At the r2SCAN+rVV10 level, AlCl3 adsorbed on Si(100)-(2×1), with one OH and one H on each dimer, and every OH on the same side of the row (coverage 0.85 per nm², intact) (remark: not checked against measurements) shows a ΔE_ads relative to ½ Al₂Cl₆(g) of -1.28 eV.
According to ωB97M-V//r2SCAN+rVV10, AlCl₃ adsorbate on the clean (110) face of rutile-structured TiO₂ (associative (non-dissociative) adsorption at 0.87 nm⁻²) (remark: not checked against measurements; depends on the slab's thickness) has a ΔE_ads relative to ½ Al₂Cl₆(g) of -1.94 eV.
According to r2SCAN+rVV10, BH₃ on NH-covered TiN(111) (θ = 1 ML NH, next-layer N sites) (associative (non-dissociative) adsorption at 1.08 nm⁻²) (remark: not checked against measurements; an idealized termination; a bond of the surface opens) has a ΔE_ads relative to ½ B₂H₆(g) of -0.28 eV.
At the rev-vdW-DF2//r2SCAN+rVV10 level, AlCl₃ adsorbed on hydroxylated hexagonal La₂O₃(0001) with 10.0 OH per nm² (associative (non-dissociative) adsorption at 0.83 nm⁻²) (remark: not checked against measurements; partly dissociated, with a bond stretched by over 18%; one of several forms of this termination; the surface is metastable, as it has a lower form; a bond of the surface opens) shows a ΔE_ads relative to ½ Al₂Cl₆(g) of -2.97 eV.
According to rev-vdW-DF2//r2SCAN+rVV10, BH₃ adsorbed on the hydroxylated α-Al₂O₃ (0001) surface (15.3 bridging OH nm⁻²) (associative (non-dissociative) adsorption at 0.73 nm⁻²) (remark: not checked against measurements) has a ΔE_ads relative to ½ B₂H₆(g) of -0.61 eV.
At the r2SCAN+rVV10 level, AlMe3 adsorbed on Si0.5Ge0.5(100), with OH on each dimer's Si and H on its Ge, on alternate sides of the row (coverage 0.82 per nm², intact) (remark: not checked against measurements; one random arrangement of the alloy; at best metastable, as a reacted form is lower in r2SCAN+rVV10) shows an adsorption energy with respect to half a free trimethylaluminum dimer of -0.86 eV.
At the r2SCAN+rVV10 on rescaled rev-vdW-DF2 geometries level, Si* on Al/Co-terminated CoAl(110) (1.5 Si/nm², most stable site) (remark: the same calculation in rev-vdW-DF2 missed its lab check on pure metals; the slab may have a lower magnetic state; metastable, as a structure with a displaced host atom lies lower) shows an adsorption energy (Si taken from solid Si, negative if exothermic) of -0.48 eV.
At the rev-vdW-DF2 on r2SCAN+rVV10 geometries level, one H2 molecule on free-standing pristine monolayer 1H-MoSe2 (remark: r2SCAN+rVV10 missed its lab check on the few such cases measured) shows an energy of physisorption (negative if energetically favourable) of -0.046 eV.
At the r2SCAN+rVV10 level, the reaction InCH3(g) → InCH3* (adsorption of a growth species) on H-covered AlN(0001) with a 2×2 N-adatom reconstruction (in-plane supercell area 1.00 nm²) (remark: not checked against measurements; a bond of the slab itself opens) shows an Ead (< 0 for a bound adsorbate) of -1.52 eV.
At the RPBE-D3(0) on r2SCAN+rVV10 geometries level, the complex of one HCl molecule with a free-standing hexagonal BN monolayer whose pore (one missing six-atom ring) is lined by 6 H atoms, one per rim atom (remark: r2SCAN+rVV10 missed its lab check on the few such cases measured) shows an energy of physisorption (negative if energetically favourable) of -0.279 eV.
According to r2SCAN+rVV10, AlMe2Cl adsorbed on amorphous SiO2 with 4.1 Si-CH3 per nm² (associative (non-dissociative) adsorption at 0.69 nm⁻²) (remark: not checked against measurements; one small patch, and a learned potential made the glass) has an adsorption energy relative to ½ [AlMe2Cl]2 of -0.27 eV.
At the HSE06-D3(BJ) on r2SCAN+rVV10 geometries level, one He atom on free-standing monolayer 1H-MoS2 with two S vacancies, one in each face and as close as they can be (remark: r2SCAN+rVV10 missed its lab check on the few such cases measured) shows an energy of physisorption (negative if energetically favourable) of -0.038 eV.
According to rev-vdW-DF2, H* on Al/Sc-terminated Al₃Sc(111) (1.1 H/nm², most stable site) (remark: this method missed its lab check on pure metals) has an adsorption energy per H atom with respect to H₂ gas (negative when exothermic) of -0.46 eV.
According to rev-vdW-DF2//r2SCAN+rVV10, AlMe2Cl adsorbed on 4H-SiC(000-1), with one H on each top C atom (coverage 1.02 per nm², intact) (remark: not checked against measurements) has an adsorption energy relative to ½ [AlMe2Cl]2 of 0.22 eV.
At the BEEF-vdW on rescaled rev-vdW-DF2 geometries level, atomic H on the Si-terminated tetragonal WSi2(112) surface (1.2 H atoms/nm², most stable site) (remark: the same calculation in rev-vdW-DF2 missed its lab check on pure metals) shows an adsorption energy per H atom with respect to H₂ gas (negative when exothermic) of -0.58 eV.
According to rev-vdW-DF2, surface-bound atomic nitrogen on tantalum (110) (1.6 N/nm², most stable site) (remark: this method missed its lab check on pure metals) has an adsorption energy of N relative to gas-phase NH₃ − 3/2 H₂ (negative = exothermic) of -2.11 eV.